| crystal | method | remark | reaction energy (each species adsorbed separately) [eV] |
|---|---|---|---|
| CH3NC(CH3)NCH2* → CH3NC(CH3)NCH* + H* on Al/Ru-terminated RuAl(110) | RPBE//rev-vdW-DF2 | not checked against measurements | -0.54 |